- Tb2SeS (space group I41/amd): linear response in r2SCAN λe-ph 0.87